Calculated properties

| formula | space group | case | method | remark | result |
|---|---|---|---|---|---|
| diamond cubic Si | Fd-3m | defect pair of a substitutional B atom and a substitutional S atom, charge 0, spin 1/2, about C3v symmetry, nucleus: Si with 4 Si at 2.35 to 2.36 Å, 5.58 Å from the atom with the most spin, mean of 3 alike | PBEsol on HSE06 geometries | probably depends on the cell's size | atomic spin population (Voronoi partitioning) 0.010 electrons |
| HfO2 | Pca2_1 | H interstitial defect, charge 0, spin 1/2, about C1 symmetry, nucleus: Hf with 7 O at 2.05 to 2.22 Å, 4.6 Å from the atom with the most spin | hybrid DFT (HSE06) | this charge is never the stable one; the electron may be partly the host's own | atomic spin population (Voronoi partitioning) 0.014 electrons; s contribution to the site's PAW-sphere spin magnetisation 0.001 electrons; p-orbital spin population in the atom's PAW sphere 0.001 electrons; integrated d spin density inside the atomic PAW sphere 0.013 electrons |
| 4H-SiC | - | defect pair of the Si vacancy and an O interstitial defect, 4H polytype, charge -1, spin 1/2, on the hexagonal site of Si, about Cs symmetry, nucleus: Si with 4 C at 1.87 to 1.90 Å, 4.56 Å from the atom with the most spin, mean of 2 alike | hybrid DFT (HSE06) | - | atomic spin population (Voronoi partitioning) 0.008 electrons; s contribution to the site's PAW-sphere spin magnetisation 0.001 electrons; p-orbital spin population in the atom's PAW sphere 0.003 electrons; integrated d spin density inside the atomic PAW sphere 0.001 electrons |
| Si2N2O | Cmc21 | Zn on Si's site, charge +1, spin 3/2, about C1 symmetry, nucleus: Si with 1 O at 1.61 Å and 3 N at 1.70 to 1.75 Å, 3.36 Å from the atom with the most spin, mean of 3 alike | PBEsol on HSE06 geometries | not fully relaxed | atomic spin population (Voronoi partitioning) 0.002 electrons |